{"compound": "BaSr3Au4Sn4", "space_group": "C2/m", "method": "r2SCAN meta-GGA", "remark": "doubtful: it includes the strain energy of another functional's geometry", "formation energy [eV per atom]": -0.75}
{"compound": "FePt4Ni3", "space_group": "I4/mmm", "system": "(100) face, 9.5 Å film", "method": "PET-OMat-S (machine-learned potential)", "surface energy [J/m²]": 2.12}